chromium difluoride dioxide(10-1) (P21/c), O-terminated, with F beneath, from the bulk band edges
functional: DFT-HSE06
valence band maximum below the vacuum level: 10.09 eV

As4Se2S3(11-1) (C2/c), Se-terminated, with As beneath, from the bulk band edges
functional: DFT-HSE06
valence band maximum below the vacuum level: 5.59 eV